When a surface Zr atom (bonded to 6 O, and to Cl of the adsorbate; 1.1 Å below the adsorbate-free surface's top heavy atom) beside the adsorbed product of the step O-H* + HfCl4 → O-HfCl3* + HCl on hydroxyl-covered monoclinic ZrO2(001) with a bridging OH density of 7.5 × 10¹⁴ cm⁻² (surface coverage 0.93 nm⁻²) is calculated with HSE06 ΔSCF on r²SCAN+rVV10 geometries (remark: its lab check passed, but had no case like this; the product may have lower forms; less sure for a transition metal in a compound), the core-level Zr 3d5/2 binding-energy shift (relative to the substrate's own line) is -0.06 eV.